The etch step (*O)SiF3 + SF4(g) → *OSF3 + SiF4(g) (SF4 breaking the last Si-O back bond; once the site has reacted with 1 HF) on geminal-silanol-terminated α-quartz SiO2(0001) (9.7 OH nm⁻²) (1.44 nm² surface cell) was studied in r2SCAN+rVV10, where its d(O–S) of the new bond in the product equals 1.70 Å.